Simulation summary

[WC] Sr2ZnAsBi (Cmc2_1) (remark: doubtful: the gap is so narrow that the bands may be inverted): hole mass (harmonic mean over directions) = 0.090 m_e
[HISS+SOC] Ta2SnO6 (C2/m), (110) surface, 3.5 Å film (remark: doubtful: the cell's symmetry or starting geometry may have kept it from a lower structure): ionization energy = 7.52 eV
[HLE17] K2MgGeSe4, (100) film, about 12 Å thick (on the ordered crystal's own axes): ionization energy = 7.04 eV
[HSE] Ni4SnSiO8 (F-43m): magnetic moment = 0.57 μB per atom
[r²SCAN] ScMnFe4 intermetallic (F-43m), Mo_Fe, dopant: Mo, 6.25% (remark: doubtful): density of states within about 0.4 eV of the Fermi level = 0.914 states/eV per atom, spin polarisation near the Fermi level = -44.44 %, net spin moment of the cell = 45.36 μB, largest spin moment on one atom = 3.770 μB
[OFR2] CaPuO4 (R-3m): largest spin moment on one atom = 2.372 μB
[GGA-PBEsol] V2WSi2 (vanadium tungsten silicide), (100) thin film, roughly 10 angstroms thick, using the ordered phase's crystallographic axes, outermost vanadium atoms replaced by niobium: mean distance to the nearest neighbour = 2.459 Å, height between the outermost atoms = 8.453 Å, distance from a replaced site to the nearest atom of the rest of the film = 2.509 Å
[r²SCAN] Ta3W3B4 (tantalum tungsten boride) (Cm): lattice constant a = 8.553 Å, lattice constant b = 8.612 Å, lattice constant c = 3.252 Å